Simulation summary

At the HISS level, a Si vacancy with added 4 H near the interface of SiO2 on the polar faces of 4H-SiC (0.7 Å into the 4H-SiC from its (0001) silicon-face interface with SiO2 (interface 1)) (remark: one site in one model; the defect moves or rebonds away from this site; includes a wider rearrangement of the stack; its depth differs with its charge; not checked against measurements) shows a total detachment energy of 4 H to free atoms at unchanged charge state +1 of 10.18 eV.